Computed values

PBEsol ΔSCF on r2SCAN+rVV10 geometries predicts that a surface Ru atom (bonded to H, O and 9 Ru, and to O of the adsorbate; 1.0 Å below the adsorbate-free surface's top heavy atom) beside the adsorbed product of the step H2O → OH* + H* (H2O dissociates at a bond to H) on O-precovered Ru(0001) (0.25 ML, hcp sites, 2×2) (adsorbed at a surface density of 0.99 × 10¹⁴ per cm²) (remark: the product may have lower forms) has a binding energy of the Ru 3d5/2 photoemission line (zero at the Fermi level, calibrated using one measured line) of 280.23 eV and a Ru 3d5/2 BE shift from the substrate signal of 0.24 eV.